Simulation summary

Compound  Symmetry  System  Method  Result
ReVSe2Te2  P-6m2  -  LDA  magnetization M 0.09 Bohr magnetons per atom
anti-CdI2-type Ti2O  P-3m1  -1% uniaxial strain along [1-100]  SCAN  calculated band gap Eg 0.00 eV